Simulation summary

Crystal, Space group, Theory, Maximum ρλ over the transport axes [×10⁻¹⁶ Ω m²]
Al2GaAgSr, No. 44, r²SCAN, 16.4
Sn3Ag2Ca2, No. 63, r²SCAN, 45.7
La2Zn5Si, Cmcm, r²SCAN, 36.2
SrZn4, I4/mmm, r²SCAN, 13.9
Ag4Mg7Ba3, No. 12, r²SCAN, 30.5
Al3ZnZr3, No. 12, r²SCAN, 37.6
NiBaSb2, No. 63, r²SCAN+rVV10, 57.4
Co3Zr2, No. 71, r²SCAN, 23.1
Pd8Bi4Se, Pmm2, r²SCAN, 48.6
Rh2IrAu, P4/mmm, r²SCAN, 8.76
Ta2Ti4Ge3C3, No. 15, r²SCAN, 18.1
TaFeSe3, No. 11, r²SCAN+rVV10, 992